{"compound": "ordered Hf0.5Zr0.5O2", "space_group": "Pc", "system": "defect pair of a Si atom occupying a Hf lattice site and a Ta atom occupying a Hf lattice site, polar orthorhombic phase, Hf and Zr in alternate (001) planes, charge 0, spin 1/2, about C1 symmetry, nucleus: Hf with 7 O at 2.03 to 2.29 Å, 3.74 Å from the atom with the most spin", "method": "DD-PBE0 on HSE06 geometries", "remark": "hardly checked against measurements for such a metal; this charge is never the stable one; the isotropic part lacks core polarization", "Hf-177 isotropic HFCC [MHz]": 1.84, "axial part (A∥ − A_iso)/2 of the ¹⁷⁷Hf hyperfine tensor [MHz]": 0.41}
{"compound": "amorphous indium gallium oxide with an atomic In:Ga ratio of 1:2", "system": "In atom (bonded to 6 O; 3.10 Å from the defect) at interstitial H (charge -1; as H on metal; nearest metals In at 1.8 Å, Ga at 2.3 Å, Ga at 2.5 Å, In at 3.0 Å and In at 3.1 Å)", "method": "r2SCAN", "remark": "such values missed their lab check, which had only other elements; a learned potential made the glass; usually not the lowest form at this charge", "QCC C_Q for In-115 [MHz]": 247, "asymmetry η_Q of the quadrupole coupling tensor": 0.56}
{"compound": "a-InGaZnO4 with 6.9 surface OH sites per nm²", "system": "band of the Zn-C stretch of CH2 bonded to C and Zn (mixed with the Ga-O stretch of O bonded to Ga, In and Zn; one mode per cell) at the reacting site after the step O-H* + ZnEt2 → O-ZnEt* + C2H6, 1.2 nm² cell", "method": "rev-vdW-DF2", "remark": "such values missed their lab check in r2SCAN+rVV10; one small patch, and a learned potential made the glass; the product may have lower forms", "vibrational frequency in the harmonic approximation [cm⁻¹]": 521}
{"compound": "wurtzite GaN", "space_group": "P63mc", "system": "S on N's site next to interstitial H, net spin 0 μB at charge +2 and 1 μB at charge +1", "method": "HSE06", "remark": "one charge is never the lowest (negative U); the pair isn't bound at some charges", "ΔQ (+2/+1) [amu^½ Å]": 2.58, "maximum atomic displacement between charge states +2 and +1 [Å]": 0.37}
{"compound": "interstitial O near the interface of SiO2 on GaN(1-100)", "system": "0.5 Å into the amorphous SiO2 from interface 1, bonded to 2 Si at charge 0", "method": "HISS", "remark": "one site in one model; shallow levels aren't counted; the defect moves or rebonds away from this site", "sole stable charge state within the GaN band gap [e]": 0.00}
{"compound": "SiO2 on the (110) surface of Si0.75Ge0.25 constrained in plane to the silicon lattice", "system": "Si atom (bonded to 1 F at 1.60 Å and 3 Si at 2.34 to 2.36 Å; bonded to the added F; 0.8 Å into the Si0.75Ge0.25 from the interface) at a Si dangling bond (backed by three Si, a centre of the Pb family) with added F (charge 0; 0.1 Å into the Si0.75Ge0.25 from the interface) in a stack", "method": "PBEsol ΔSCF on HSE06 geometries", "remark": "atoms' shifts narrowly missed their lab check; one small model of the interface; the frozen core made Si's shifts 12% too large in test molecules", "Si 2p core-level shift relative to the same atom in the defect-free structure [eV]": 0.92, "initial-state part of the defect-induced Si 2p BE shift (same atom, with vs. without the defect) [eV]": 0.82, "Si 2p ΔBE, final-state part (with defect minus without, same atom) [eV]": 0.10}
{"compound": "dissociation of adsorbed CH3C into CH2C* and H* on Al-terminated Ni2Al3(10-11)", "method": "optB88-vdW//rev-vdW-DF2", "remark": "not checked against measurements", "surface reaction energy ΔE, each adsorbate in its own cell [eV]": 0.25}
{"compound": "F-43m phase of SiGe with Mn-for-Si substitution at 6.25% of the Si positions (doping level 1.5×10²¹ cm⁻³)", "system": "ordered alloy, periodic array of neutral dopants, at the undoped r2SCAN lattice, no spin-orbit coupling", "method": "r2SCAN", "remark": "not checked against measurements; its carriers are neither clearly free nor bound; the valence band edge is ill-defined", "calculated ⟨E⟩ − E_v of the majority-spin impurity band in the bandgap [eV]": 0.26, "calculated energy of the in-gap impurity band bottom in the majority-spin channel with respect to the valence band edge [eV]": -0.05, "calculated in-gap IB maximum, E_max − E_v (majority spin) [eV]": 0.78, "filling fraction of the dopant-induced majority-spin band in the gap [%]": 8, "Mn contribution to the majority-spin impurity band in the band gap [%]": 22, "contribution from the neighbours of Mn to the impurity band in the band gap (majority spin) [%]": 33}
{"compound": "low-cristobalite SiO2(101) (single-silanol coverage: 4.9 nm⁻²)", "system": "band of the Si-O stretch of OH bonded to Mg and Si (3 modes per cell) at the reacting site after the step Mg-O-H* + HfCl4 → Mg-O-HfCl3* + HCl (earlier: MgCp2 binds at O-H and loses Cp as CpH, then H2O replaces the grafted group's Cp with OH, releasing CpH), 1.6 nm² cell", "method": "PBEsol", "remark": "the product may have lower forms", "mean length of the bonds involved in the stretch [Å]": 1.653}
{"compound": "Mg substituting for Ti at the (113) twin boundary in C54 TiSi2", "system": "2.79 solute atoms per nm², with a the shortest axis and c the longest", "method": "r2SCAN", "remark": "the solute changed the boundary's structure", "closest Mg-Si approach [Å]": 2.67, "closest Mg-Ti approach [Å]": 2.93, "net Bader charge of the Mg solute atom [e]": 1.57, "dilation normal to the GB plane relative to the clean GB [Å]": 0.12}
{"compound": "β-Si3N4(0001) with 6.0 NH2 and 6.0 NH per nm²", "system": "etch step (*N)2(*NH)SiF + HF(g) + NH3(g) → (*N)(*NH)SiF2 + *NH + NH3(g) (HF breaking the Si-N back bond (to *N), with NH3 as the proton's relay), 1.50 nm² cell", "method": "HSE06-D3(BJ)//r²SCAN+rVV10", "remark": "not checked against measurements", "ΔE_rxn (separated reactants → separated products) [eV]": 0.20, "best-site net reaction energy including product desorption, relative to the separated reactants [eV]": -0.06, "E(adsorbed products) − E(separated reactants) [eV]": -0.02}
{"compound": "Cu(100) (clean surface)", "system": "ordered monolayer of the carboxylic acid C13H10O2 (R-COOH → RCOO* + ½ H2, R = biphenyl-4-yl), 5.26 molecules per nm², 2 per cell", "method": "optB88-vdW on rev-vdW-DF2 geometries", "remark": "not checked against measurements; noisy by about 0.05 eV", "work function Φ of the uncoated substrate [eV]": 4.84}
{"compound": "non-crystalline SiC hydrogenated to 42 at.% H (cell formula Si40C44H60)", "system": "reaction Si-H + HBr → Si-Br + H2 of one molecule with one Si-H bond, at one 1.49 Å bond picked for a low transition state, with the attacked Si bonded to 1 H and 3 C, and the leaving H to 1 Si", "method": "PBE0-D3(BJ) on r²SCAN+rVV10 geometries", "remark": "the glass is a bond-switching model", "calculated E_LUMO − E_HOMO at Γ for the starting cell without the molecule [eV]": 4.32, "calculated E_g(Γ) of the cell in the reactant complex [eV]": 4.34, "calculated HOMO–LUMO gap of the transition-state cell at Γ [eV]": 4.03, "calculated supercell band gap at Γ in the product state [eV]": 4.31}
{"compound": "Si(100)-(2×1) slab fully H-capped at the dimers, one H per dimer atom", "system": "etch step (*Si)SiH3 + *Si-H → *Si-*Si + SiH4(g), where the two that stay were already bonded before the step (SiH4 leaving, with a neighbour's H; once the site has reacted with 2 H2), 1.18 nm² cell", "method": "RPBE//r²SCAN+rVV10", "remark": "not checked against measurements; the atom is taken from another neighbour than the equation's", "reaction energy (to separated products), optimal site found [eV]": 0.73}
{"compound": "aqueous equilibrium [As(C2H4NO2)(OH)5]⁻ ⇌ [AsO3(C2H4NO2)]²⁻ + 2 H2O + H⁺", "system": "ligand, in any protonation state: glycinate", "method": "r²SCAN-D4/SMD//B3LYP-D4 with 12 explicit outer waters", "remark": "the same calculation in ωB97M-V/SMD missed its lab check; the method's mean absolute error on like measurements is 2.6 log units", "negative base-10 logarithm of the acid dissociation constant at 25 °C": 6.2}
{"compound": "O3 on clean diamond(100) with an (2×1) reconstruction of unbuckled dimers", "system": "coverage 0.99 per nm², intact", "method": "r²SCAN+rVV10", "remark": "a lower magnetic state wasn't used", "surface distortion energy [eV]": 0.97, "E(adsorbate in adsorbed geometry) − E(relaxed free adsorbate) [eV]": 1.68, "adsorbate-surface interaction energy relative to the deformed fragments [eV]": -7.72, "nonlocal dispersion contribution to the adsorption energy [eV]": -0.24, "change in vibrational zero-point energy (ZPE) due to adsorption [eV]": 0.10, "highest harmonic wavenumber of the adsorbate [cm⁻¹]": 1161}